First-principles data

We ran r2SCAN on r2SCAN+rVV10 geometries on intact adsorbed AlEt3 on clean Mo(110) (coverage 0.89 per nm²) (remark: at best metastable, as a reacted form is lower) and found that its work function after adsorption is 3.82 eV. We ran r2SCAN on r2SCAN+rVV10 geometries on intact adsorbed H2Se on clean Ru(0001) (coverage 0.99 per nm²) (remark: at best metastable, as a reacted form is lower) and found that its work function after adsorption is 4.43 eV. We ran r2SCAN on r2SCAN+rVV10 geometries on intact adsorbed EtSH on CoSi2(111) (bare, Si-Co-Si termination) (coverage 0.91 per nm²) and found that its work function after adsorption is 4.33 eV. We ran r2SCAN on r2SCAN+rVV10 geometries on reacted PCl3 (split into P (on Cu) and 3 × Cl (on Cu)) on clean Cu(111) (coverage 1.14 per nm²) (remark: other products may be lower) and found that its work function after adsorption is 5.37 eV. We ran r2SCAN on r2SCAN+rVV10 geometries on intact adsorbed SiH3(NMe2) on bare NiAl(110) (coverage 1.08 per nm²) and found that its work function after adsorption is 3.73 eV. We ran r2SCAN on r2SCAN+rVV10 geometries on reacted TiI4 (split into I3Ti (on Al and Ru) and I (on Al and Ru)) on bare RuAl (110) substrate (coverage 1.00 per nm²) (remark: other products may be lower) and found that its work function after adsorption is 4.34 eV. We ran r2SCAN on r2SCAN+rVV10 geometries on intact adsorbed AlCl3 on uncovered, distorted (100) face of TaN in its cubic phase (coverage 0.65 per nm²) (remark: the thin slab distorts; the surface is metastable, as it has a lower form) and found that its work function after adsorption is 3.78 eV. We ran r2SCAN on r2SCAN+rVV10 geometries on reacted MoOCl4 (split into Cl3MoO (on Ir) and Cl (on Ir)) on clean Ir(111) (coverage 0.98 per nm²) (remark: other products may be lower) and found that its work function after adsorption is 5.48 eV. When reacted Sn(NMe2)4 (split into C6H18N3Sn (on Ti) and C2H6N (on Ti)) on bare TiN (100) substrate (coverage 0.86 per nm²) is calculated with r2SCAN on r2SCAN+rVV10 geometries (remark: other products may be lower), the work function after adsorption is 2.99 eV. We ran r2SCAN on r2SCAN+rVV10 geometries on intact adsorbed AlCl3 on bare NiSi(010), in the setting Pnma, whose b is the shortest axis (coverage 0.89 per nm²) (remark: the thin slab distorts; the surface is metastable, as it has a lower form) and found that its work function after adsorption is 5.27 eV.